Computed values

At the r2SCAN level, Sr4CdO5 in I4/m, tetragonal shows a hole polaron level above the VBM of 1.27 eV and a STH binding energy of 0.477 eV.

At the G0W0@r2SCAN, before the exciton level, MgO in Fm-3m shows a theoretical fundamental gap from G0W0 without electron–hole interaction of 8.20 eV.

At the r2SCAN level, BiInO4 in I41md, tetragonal shows a crystal density of 8.00 g/cc, an energy above the lowest-energy combination of other phases of 34 meV per atom and a cohesive energy of 3.97 eV/atom.

At the r2SCAN level, the (001) surface of Ho2Ir2Zn in Immm, orthorhombic shows a γ_surf of 1.40 J/m2.